At the PBE0 level, Ba7Ca8NiO32 in P1 shows a volume of 15 Å³/atom.
At the r2SCAN+rVV10 level, stannite copper cadmium germanium selenide in I-42m shows a shear modulus of 24 GPa and a Young's modulus of 65 GPa.